Computed values

compound & space group & system & method & remark & result \\
\hline
In8P7As & Pmmm & neutral As-on-In antisite (site 3 of 4), 32-atom cell & HSE12s & - & density of states within about 0.4 eV of the Fermi level 0.354 states/eV per atom \\
KNa$_{2}$YBr$_{3}$Cl$_{3}$ & P1, no. 1 & - & LDA & doubtful: it includes the strain energy of another functional's geometry & energy of formation -2.08 eV per atom \\
Ti$_{5}$Cu$_{2}$Ni intermetallic & I4/mmm, no. 139 & - & EAM (force field) & - & volume 15.4 Å³ per atom \\
Pt$_{2}$PdSn$_{6}$ intermetallic & P$\bar{3}$m1, no. 164 & (10$\bar{1}$0) surface, slab thickness = 7.9 Å & HSE & - & calculated band gap 0.00 eV \\
PbSnSSe(010) & Cm, no. 8 & slab thickness = 6.3 Å & vdW-DF2 & doubtful: it includes the strain energy of another functional's geometry & surface energy 0.44 J/m² \\
Ti$_{3}$RhZn$_{2}$ intermetallic & P4mm, no. 99 & neutral C at an interstitial site (C$_{i}$), 24-atom supercell, referenced to the pure elements & r²SCAN & - & defect formation energy -0.25 eV \\
Hf4ZnAlN2 & P-6m2 & neutral N vacancy, 32-atom cell, from the pure elements & r²SCAN & doubtful & defect formation energy 4.74 eV \\
Mo6IrCu & Pm-3 & Pt substituting for Cu, 1 in 4 & GGA-PBEsol & - & density of states within about 0.4 eV of the Fermi level 0.981 states/eV per atom \\
magnesium vanadium oxide Mg$_{3}$V$_{2}$O$_{8}$ & R$\bar{3}$m, no. 166 & (0001) surface, slab thickness = 4.6 Å & MS2 & - & ionization potential 3.93 eV \\
ordered MoGe$_{0.5}$Si$_{1.5}$(110) & P4mm, no. 99 & slab thickness = 9.1 Å & r²SCAN & - & surface energy 2.12 J/m² \\
lead tin telluride Pb$_{4}$SnTe$_{5}$ & Immm, no. 71 & neutral Cu at an interstitial site (Cu$_{i}$), 30-atom supercell, referenced to the pure elements & HSE & doubtful: it includes the strain energy of another functional's geometry & defect formation energy 1.13 eV \\
LiLa2FeO6 & R-3 & Br substituting for Fe, 1 in 4 & vdW-DF-C09 & not the ground state & net spin moment of the cell 9 μB; largest spin moment on one atom 2.316 μB \\
Ti$_{4}$C$_{3}$O & Cmmm, no. 65 & B incorporated on the C sublattice (BC) (site 2 of 2), site fraction 1/12 & HSE & - & substitution energy 0.85 eV \\
AgAu$_{5}$Cu intermetallic & Imm2, no. 44 & - & GGA-PBEsol & - & density of states within about 0.4 eV of the Fermi level 0.277 states/eV per atom; shear modulus (Hill average) 25.85 GPa; Young's modulus (Hill average) 73.68 GPa; highest zone-centre vibration of the computed cell 166.0 cm⁻¹; Poisson's ratio (Hill average) 0.425; longitudinal speed of sound in a polycrystal 3.431 km/s \\
cubic antiperovskite Ca$_{3}$GeO & - & W incorporated on the Ca sublattice (WCa), site fraction 1/24 & r2SCAN+D3(BJ)-ATM & doubtful: the moment doesn't fit the electron count, so bands are partly filled on this k-mesh & net spin moment of the cell 3 μB; largest spin moment on one atom 1.705 μB \\
cesium copper sulfide CsCuS & Cmcm, no. 63 & neutral Cu-site vacancy (VCu), 36-atom host supercell & DD-r2SCANH & - & net spin moment of the cell 1 μB; largest spin moment on one atom 0.176 μB \\